formula & symmetry & case & measured & functional & remark & result \\
\hline
Li2GaAlO4 & C2/m & - & - & MACE-MPA-0 (machine-learned potential) & - & formation enthalpy -2.47 eV atom⁻¹ \\
(100) rutile VO$_{2}$ surface & - & t$_{film}$ = 11.5 Å & - & LDA & - & density of electronic states g(E) within roughly 0.2 eV on either side of the Fermi level 0.532 states/eV per atom; electron spin polarization in an energy window around E$_{F}$ 71.49 %; maximum spin magnetic moment on a single atom 1.218 Bohr magnetons \\
SrAg2 & Imma & (110) surface, 10.3 Å film & - & RPBE & - & WF 3.03 eV \\
AlGaTi$_{4}$C$_{2}$ & P$\bar{6}$m2 & neutral Ti antisite on the Al site (Ti$_{Al}$), supercell size: 32 atoms & - & PBEsol & - & average displacement of first-nearest-neighbor atoms away from the defect site 0.004 Å; largest host-atom relaxation distance 0.031 Å \\
(001) CdZnNa$_{4}$S$_{4}$ surface & I222 & t$_{film}$ = 5.4 Å & - & LDA & - & CBM depth below vacuum 2.97 eV \\
(001) Co$_{3}$Fe$_{2}$ surface & C2/m & t$_{film}$ = 4.0 Å & - & PBEsol & - & γ$_{surf}$ 2.94 J m-2 \\
(0001) D019 SnMg$_{3}$ surface & - & t$_{film}$ = 12.9 Å & - & LDA & - & calculated band gap 0.00 eV \\
BaCaSn$_2$O$_6$ & No. 225 & - & - & PBEsol & - & incompressibility 156 GPa \\
SnPb$_{4}$Se$_{4}$Te & R3m & - & - & PBEsol & - & volume per atom 28.8 Å³ per atom \\
alpha-quartz SiO2 & P3221 & Ge substituting for Si, 1 in 9 & - & r2SCAN & - & a-axis lattice constant 4.927 Å; cell parameter along the c axis 5.435 Å; average nearest-neighbor distance at the 4-coordinate dopant site 1.729 Å; relative change in volume per atom 0.805 % \\
SnAu$_{2}$S$_{3}$ & Cc & neutral vacancy on the S sublattice (V$_{S}$) (site 1 of 3), supercell size: 36 atoms & - & HSE06 & - & calculated widest band gap in the vicinity of the Fermi level 1.756 eV; calculated energy separation between the highest filled and lowest empty states 1.756 eV \\
RuNiAl2 & Fm-3m & neutral Ru-on-Ni antisite, 32-atom cell & - & PBEsol & - & density of electronic states g(E) within roughly 0.4 eV on either side of the Fermi level 0.274 states/eV per atom \\
AlGaCu$_{2}$O$_{4}$ & P$\bar{3}$m1 & neutral Cu antisite on the Al site (Cu$_{Al}$), 32-atom supercell at -1.2% (0001) epitaxial strain & - & PBEsol & - & average displacement of first-nearest-neighbor atoms away from the defect site 0.083 Å; largest host-atom relaxation distance 0.084 Å \\
MoPt2-type VPt2 & Immm & (001) surface, 4.2 Å film & - & rev-vdW-DF2 & - & density of electronic states g(E) within roughly 0.2 eV on either side of the Fermi level 1.870 states/eV per atom \\
(010) TaLaO$_{4}$ surface & P2/c & t$_{film}$ = 5.7 Å & - & r2SCAN & - & average nearest-neighbour interatomic distance 1.962 Å; slab thickness d between the centres of the outermost atoms 4.585 Å; minimum interatomic distance 1.827 Å \\
MoP & P3m1 & neutral vacancy on the Mo sublattice (V$_{Mo}$), supercell size: 36 atoms & - & PBE & - & average displacement of first-nearest-neighbor atoms away from the defect site -0.043 Å; largest host-atom relaxation distance 0.054 Å \\
(11$\bar{2}$0) GeSiC$_{2}$ surface & R3m & t$_{film}$ = 6.3 Å & - & PBEsol & - & average nearest-neighbour interatomic distance 1.693 Å; slab thickness d between the centres of the outermost atoms 5.132 Å; minimum interatomic distance 1.336 Å \\
HfSeTe & - & As-for-Te substitution (As$_{Te}$) in a sheet, doped with 14.3% arsenic & - & PBEsol & - & WF 5.13 eV \\
(110) NiFe$_{2}$Ru surface & P4/mmm & t$_{film}$ = 8.4 Å & - & PBE & - & WF 4.33 eV \\
3C-SiC & F-43m & (110) surface, 6.2 Å film, hydrogen-capped & bulk SiC (β, sphalerite, F-43m): band gap = 2.3 eV (298 K) & MS2 & - & calculated band gap 2.82 eV \\
La$_{2}$SSe$_{2}$ & P$\bar{6}$m2 & - & - & PET-MAD-S 1.6 (machine-learned potential) & - & formation enthalpy -2.09 eV atom⁻¹ \\
(100) MoVTi$_{2}$N$_{2}$ surface & Imm2 & t$_{film}$ = 4.0 Å & - & r2SCAN & - & WF 3.50 eV \\
Mo$_{4}$Se$_{7}$S & - & 2D sheet & - & PBEsol & doubtful & CBM depth below vacuum 3.79 eV \\
ZrSSe & P6$_{3}$mc & neutral Se antisite on the Zr site (Se$_{Zr}$), supercell size: 24 atoms & - & r2SCAN+rVV10 & - & density of electronic states g(E) within roughly 0.4 eV on either side of the Fermi level 0.137 states/eV per atom \\
(11$\bar{2}$0) AlGaBAs$_{3}$ surface & P3m1 & t$_{film}$ = 3.8 Å & - & PET-OMat-S (machine-learned potential) & - & γ$_{surf}$ 0.39 J m-2 \\
alpha-cadmium sulfate & Pmn2$_{1}$ & Li dopant on a Cd site, substitution level 1/4 & - & PBE & - & a-axis lattice constant 6.556 Å; b-axis lattice constant 4.793 Å; cell parameter along the c axis 4.869 Å; average nearest-neighbor distance at the 6-coordinate dopant site 2.245 Å; relative change in volume per atom -2.190 % \\
SnS$_{2}$ & - & neutral vacancy on the Sn sublattice (V$_{Sn}$) in a sheet, supercell size: 36 atoms & - & PBEsol & - & CBM depth below vacuum 5.27 eV \\
HgCuLiI$_{4}$ & P222 & - & - & PBEsol & - & calculated band gap 0.76 eV \\
CsCl-type CsI & Pm-3m & - & formation enthalpy = -342 kJ/mol (298 K) & PET-OMat-S (machine-learned potential) & - & formation enthalpy -1.64 eV atom⁻¹ \\
Rb$_{2}$GeSe$_{3}$ & C2/m & I-for-Se substitution (I$_{Se}$) (site 1 of 3), doped with 5.56% iodine & - & optB88-vdW & - & maximum spin magnetic moment on a single atom 0.214 Bohr magnetons \\
L12 PtFe$_{3}$ & Pm$\bar{3}$m & - & saturation moment per atom = 2.2 μB (Cu3Au (L1_2) type, ordered, extrapolated to 0 K, magnetization) & WC & - & net spin moment 1.99 μB per atom \\
Bi$_{3}$SbTe$_{6}$ & - & 2D sheet & - & HSE06@PBE & - & CBM depth below vacuum 4.09 eV \\